Q: What does HSE give for Ag2PbGeSe4 (space group I-4)?
A: The calculated band gap is 1.0 eV.

Task: estimate the GGA-PBE result for TiIn (space group P4/mmm).
Answer: density 7.009 g/cm³, mean distance to the nearest neighbour 3.003 Å, lattice constant a 3.003 Å, lattice constant c 4.273 Å and shortest distance from In to another atom 3.003 Å

Task: estimate the GGA-PBEsol result for Ca2OF2 (space group Cmmm).
Answer: mean electron mass 0.61 electron masses

Q: What does HSE give for Co3O4 (space group Fd-3m) (at 4.5 GPa)?
A: The net moment is 0.0 μB per atom.

Q: What does r²SCAN give for lithium niobite (LiNbO2) (ε_biax = +1% in the (0001) plane, all other strains zero)?
A: The calculated band gap is 1.8 eV.

Task: estimate the MACE-MPA-0 (machine-learned potential) result for TaNiH (space group Amm2).
Answer: volume 10 Å³ per atom

Q: What does rVV10 give for ordered PdSn0.5Ge0.5 (space group Pmn2_1) (ε_[100] = -1%, uniaxial)?
A: The volume is 19 Å³ per atom.

Task: estimate the LDA+U result for NaCuTaNbO6 (space group R3) (remark: doubtful).
Answer: hole mass (harmonic mean over directions) 3.602 m_e